First-principles data

1. diamond-cubic Ge (space group Fd-3m), Bi on Ge's site next to C on Ge's site, at the measured lattice, charge 0, spin 1/2, about C3v symmetry, nucleus: Bi with 1 C at 2.56 Å and 3 Ge at 2.71 to 2.72 Å, part of the defect, 2.56 Å from the atom with the most spin: DD-PBE0 on HSE06 geometries (remark: the isotropic part lacks core polarization) isotropic ²⁰⁹Bi hyperfine coupling a 6317 MHz, axial ²⁰⁹Bi hyperfine coupling b (A∥ = a + 2b) 3.35 MHz